With Boltzmann equation in the hybrid HSE06, we obtain for Hf2Lu2O7 (space group C2/m) a share of the lattice thermal conductivity that is tunnelling between modes at 300 K by the Boltzmann equation in HSE06 of 5.64 %, a ratio of the best direction's lattice thermal conductivity to the worst's at 300 K by the Boltzmann equation in HSE06 of 1.09, a lattice thermal conductivity in its worst direction at 300 K by the Boltzmann equation in HSE06 of 5.33 W/(m K), a mean width of the phonons, as a share of their frequency, in HSE06 at 300 K of 3.1 % and a mean lattice thermal conductivity in HSE06 at 300 K of 5.51 W/(m K).
With Boltzmann equation in the hybrid HSE06, we obtain for LiCoSiO4 (space group Imma) a share of the lattice thermal conductivity that is tunnelling between modes at 300 K by the Boltzmann equation in HSE06 of 0.70 %, a ratio of the best direction's lattice thermal conductivity to the worst's at 300 K by the Boltzmann equation in HSE06 of 1.03, a lattice thermal conductivity in HSE06 at 300 K in the worst direction of 53.4 W/(m K), a mean width of the phonons, as a share of their frequency, at 300 K by the Boltzmann equation in HSE06 of 0.37 % and a mean lattice thermal conductivity at 300 K by the Boltzmann equation in HSE06 of 54.14 W/(m K).
Calculations on F3MgO3SnV (space group Pca21) with Boltzmann equation in the hybrid HSE06 yield a share of the lattice thermal conductivity that is tunnelling between modes at 300 K by the Boltzmann equation in HSE06 of 8.83 % and a mean width of the phonons, as a share of their frequency, in HSE06 at 300 K of 1.2 %.
Calculations on BeMgS2 (space group P41212) with Boltzmann equation in the hybrid HSE06 yield a share of the lattice thermal conductivity that is tunnelling between modes at 300 K by the Boltzmann equation in HSE06 of 1.57 %, a ratio of the best direction's lattice thermal conductivity to the worst's at 300 K by the Boltzmann equation in HSE06 of 1.48, a lattice thermal conductivity in HSE06 at 300 K in the worst direction of 11.4 W/(m K), a mean width of the phonons, as a share of their frequency, at 300 K by the Boltzmann equation in HSE06 of 0.97 % and a mean lattice thermal conductivity at 300 K by the Boltzmann equation in HSE06 of 13.21 W/(m K).